DFT results

formula & symmetry & functional & result \\
\hline
rhombohedral KIO3 & R3m & r²SCAN shifted to the HSE06 gap & threshold energy for direct absorption of 1 per micrometer 3.64 eV; calculated offset of the absorption onset above the band gap 0.01 eV; threshold energy for direct absorption of 10 per micrometer 4.24 eV; α at 589 nm (direct transitions only) 0.00 per μm; limiting efficiency of a 0.5-micrometre-thick solar cell based on the direct absorption spectrum 0.7 % \\
trigonal Cs$_{2}$KBi$_{2}$Cl$_{9}$ & P321 & r²SCAN+rVV10 & V$_{zz}$ at the Cs nucleus 2.33 ×10²¹ V/m²; EFG asymmetry parameter η at the Cs site 0.00; absolute value of the nuclear quadrupole coupling constant of cesium 0.193 MHz; highest zero-field quadrupole resonance frequency of the Cs nuclei 0.041 MHz; V$_{zz}$ at the K nucleus 0.86 ×10²¹ V/m²; EFG asymmetry parameter η at the K site 0.00 \\
orthorhombic Fr$_{2}$LiInSb$_{2}$ & Ibam & r²SCAN+rVV10 & ΔH$_{f}$ -0.62 eV/atom \\
Cl9 Cs3 Na1 Pu2 & P-3m1, No. 164 & r²SCAN+U & ⟨V$_{Bader}$⟩(Cs) 41.8 Å3; ⟨V$_{Bader}$⟩(Na) 8.8 Å3; ⟨V$_{Bader}$⟩(Pu) 21.6 Å3; ⟨V$_{Bader}$⟩(Cl) 36.0 Å3 \\
rhombohedral Ca$_{2}$IrAl & R3m & r²SCAN+rVV10 & shear modulus G 11.6 GPa; modulus of elasticity in tension 31.4 GPa; Poisson ratio (ν) 0.35; ρ$_{calc}$ 4.38 g/cc; bulk modulus (K) 26.6 GPa; elastic anisotropy index Aᵁ 2.3 \\
tetragonal Ba$_{6}$ZnAl & I4/mmm & r²SCAN & Ba 5p orbital occupancy per atom 6.0; band center ε_5p − E$_{F}$ of occupied Ba states -14.52 eV; Zn 3d orbital occupancy per atom 10; band center ε_3d − E$_{F}$ of occupied Zn states -7.24 eV; Al 3p orbital occupancy per atom 3.3; band center ε_3p − E$_{F}$ of occupied Al states -0.89 eV \\
Ag2In2Bi & P4/mbm & r²SCAN & σ$_{abs}$/V for a small spherical nanoparticle in water at λ = 400–700 nm 7.8 μm²/μm³; σ$_{abs}$/V for a small spherical nanoparticle in water at λ = 700–1350 nm 2.0 μm²/μm³ \\
tetragonal BaNiIrP$_{2}$ & I$\bar{4}$m2 & r²SCAN & nearest-neighbour Ir–P distance 2.30 Å; nearest-neighbour Ni–P distance 2.30 Å; nearest-neighbour Ba–P distance 3.38 Å \\